Computed values

## V_O defect in the interface region of a-SiO2 on a-InGaZnO4, 6.4 Å into the a-InGaZnO4 from interface 1
HSE06 hybrid DFT results
remark: one site in one model; shallow levels aren't counted; a nearby site is lower; a lower state of another sort isn't counted; a lower structure may be missing
stable charge across the gap of amorphous InGaZnO4: 2 e

## interstitial H atom in the vicinity of the a-Al2O3/a-InGaZnO4 interface, 1.7 Å from interface 2 in a-InGaZnO4, bonded to 1 O for q = +1 and to 1 In for q = -1
r2SCAN meta-GGA results
remark: one site in one model; shallow levels aren't counted
stable charge across the gap of amorphous InGaZnO4: 1 e

## V_O defect in the interface region of a-HfO2 on a-InGaZnO4, 1.9 Å into the a-HfO2 from interface 1
TASK results
remark: one site in one model; shallow levels aren't counted; includes a wider rearrangement of the stack; a lower structure may be missing
stable charge across the gap of amorphous InGaZnO4: 2 e